crystal  symmetry  method  vibrational free energy at 50 K [meV atom⁻¹]  vibrational free energy at 100 K [meV atom⁻¹]  vibrational free energy at 200 K [meV atom⁻¹]  vibrational free energy at 298 K [meV atom⁻¹]  vibrational free energy at 600 K [meV atom⁻¹]  vibrational free energy at 1000 K [meV atom⁻¹]
Ba3MgRu2O9  P-3m1  r2SCAN  59  57  47  28  -65  -246
CuSe2O5  C2/c  r2SCAN+rVV10  66  64  52  33  -61  -241
Rb$_{2}$Na$_{4}$Co$_{2}$O$_{5}$  P4$_{2}$/mnm, no. 136  r2SCAN+U  42  38  21  -6  -130  -352
SrBi$_{2}$O$_{3}$(TeO$_{3}$)  R3, no. 146  r2SCAN  47  43  27  1  -118  -332